BaLa2Nb2O9 (I4/mmm, No. 139) (uniaxial [100] strain of +1%, laterally clamped) was studied in DFT-HSE06, where its ⟨d_NN⟩ equals 2.118 Å, its distance from oxygen to the closest atom in its first coordination shell equals 1.825 Å and its maximum distance from O to its first-shell neighbors equals 2.356 Å.